Computed values

## HfN [Fm-3m], Ru migration by the vacancy mechanism, on Hf's site, paired with a vacancy of Hf
RPBE on r2SCAN geometries results
remark: not checked against measurements
solute-vacancy binding energy (positive if they attract): -0.02 eV

## NiSi [Pnma], Co migration by the vacancy mechanism, on Si's site, paired with a vacancy of Si, axes b < a < c
r2SCAN meta-GGA results
remark: not checked against measurements
solute-vacancy binding energy (positive if they attract): -0.21 eV

## TiAl3 [I4/mmm], Mg migration by the vacancy mechanism, on Al's site, paired with a vacancy of Al
r2SCAN meta-GGA results
remark: not checked against measurements; the host rearranges differently round the pair and the lone vacancy
solute-vacancy binding energy (positive if they attract): 0.42 eV

## Nb2N [P-31m, no. 162], vacancy-mediated Al diffusion, substitutional on the Nb site, paired with V_Nb
PBEsol on r2SCAN geometries results
remark: not checked against measurements
solute-vacancy binding energy (positive if they attract): 0.08 eV

## TiRu [Pm-3m, no. 221], vacancy-mediated Mo diffusion, substitutional on the Ti site, paired with V_Ti
optB86b-vdW on r2SCAN geometries results
remark: not checked against measurements
solute-vacancy binding energy (positive if they attract): 0.16 eV

## AlRu [Pm-3m, no. 221], vacancy-mediated Sn diffusion, substitutional on the Al site, paired with V_Al
PBEsol on r2SCAN geometries results
remark: not checked against measurements; a structure wasn't relaxed in its final electronic state; the vacancy wasn't relaxed in its final electronic state
solute-vacancy binding energy (positive if they attract): 0.34 eV

## Al2Cu [I4/mcm, no. 140], vacancy-mediated W diffusion, substitutional on the Al site, paired with V_Al
PBEsol on r2SCAN geometries results
remark: not checked against measurements
solute-vacancy binding energy (positive if they attract): 0.26 eV

## TaSi2 [P6222, no. 180], vacancy-mediated Au diffusion, substitutional on the Ta site, paired with V_Ta
RPBE on r2SCAN geometries results
remark: not checked against measurements
solute-vacancy binding energy (positive if they attract): 0.23 eV

## TiSi2 [Fddd, no. 70], vacancy-mediated Al diffusion, occupying the Si lattice site, associated with a missing Si atom, lattice constants in the order c > b > a
r2SCAN meta-GGA results
remark: not checked against measurements
solute-vacancy binding energy (positive if they attract): 0.03 eV

## W2C [P-31m], Si migration by the vacancy mechanism, on W's site, paired with a vacancy of W
r2SCAN meta-GGA results
remark: not checked against measurements
solute-vacancy binding energy (positive if they attract): 1.11 eV

## AlNi [Pm-3m, no. 221], vacancy-mediated Zn diffusion, substitutional on the Ni site, paired with V_Ni
r2SCAN meta-GGA results
remark: not checked against measurements
solute-vacancy binding energy (positive if they attract): 0.06 eV

## TiN [Fm-3m, no. 225], vacancy-mediated Al diffusion, substitutional on the N site, paired with V_N
r2SCAN meta-GGA results
remark: not checked against measurements
solute-vacancy binding energy (positive if they attract): 0.21 eV

## Al3Sc [Pm-3m], Na migration by the vacancy mechanism, on Al's site, paired with a vacancy of Al
r2SCAN meta-GGA results
remark: not checked against measurements
solute-vacancy binding energy (positive if they attract): 0.05 eV

## Ti2CN [I41/amd, no. 141], vacancy-mediated Ru diffusion, atomically ordered alloy, impurity substituting for titanium and paired with a vacant titanium site
optB86b-vdW on r2SCAN geometries results
remark: not checked against measurements
solute-vacancy binding energy (positive if they attract): 0.29 eV

## Ta2AlC [P63/mmc], Ru migration by the vacancy mechanism, on Al's site, paired with a vacancy of Al
r2SCAN meta-GGA results
remark: not checked against measurements; the host rearranges differently round the pair and the lone vacancy
solute-vacancy binding energy (positive if they attract): 0.02 eV

## Ta4N3 [I4/mmm], Ni migration by the vacancy mechanism, an ordered alloy, on Ta's site, paired with a vacancy of Ta
optB86b-vdW on r2SCAN geometries results
remark: not checked against measurements
solute-vacancy binding energy (positive if they attract): 0.40 eV

## Ta2C [P-3m1, no. 164], vacancy-mediated Co diffusion, substitutional on the Ta site, paired with V_Ta
r2SCAN meta-GGA results
remark: not checked against measurements
solute-vacancy binding energy (positive if they attract): 0.72 eV

## MoC [P-6m2, no. 187], vacancy-mediated Ru diffusion, substitutional on the Mo site, paired with V_Mo
r2SCAN meta-GGA results
remark: not checked against measurements
solute-vacancy binding energy (positive if they attract): 0.30 eV

## Ti5Si3 [P63/mcm, no. 193], vacancy-mediated Al diffusion, substitutional on the Ti site, paired with V_Ti
optB86b-vdW on r2SCAN geometries results
remark: not checked against measurements
solute-vacancy binding energy (positive if they attract): 0.24 eV

## Ir [Fm-3m, no. 225], vacancy-mediated La diffusion, substitutional on the Ir site, paired with V_Ir
r2SCAN meta-GGA results
remark: not checked against measurements; may not be converged with the cell's size
solute-vacancy binding energy (positive if they attract): 1.25 eV

## AlTiN2 [I41/amd, no. 141], vacancy-mediated Ni diffusion, atomically ordered alloy, impurity substituting for nitrogen and paired with a vacant nitrogen site
PBEsol on r2SCAN geometries results
remark: not checked against measurements
solute-vacancy binding energy (positive if they attract): 0.75 eV

## V2N [P-31m, no. 162], vacancy-mediated Co diffusion, on the V sublattice, in a pair with one V vacancy
RPBE on r2SCAN geometries results
remark: not checked against measurements
solute-vacancy binding energy (positive if they attract): 0.46 eV

## MoSi2 [I4/mmm], Au migration by the vacancy mechanism, on Si's site, paired with a vacancy of Si
optB86b-vdW on r2SCAN geometries results
remark: not checked against measurements; may not be converged with the cell's size
solute-vacancy binding energy (positive if they attract): -0.17 eV

## Ta2N [P-31m, no. 162], vacancy-mediated Li diffusion, substitutional on the Ta site, paired with V_Ta
optB86b-vdW on r2SCAN geometries results
remark: not checked against measurements
solute-vacancy binding energy (positive if they attract): 0.24 eV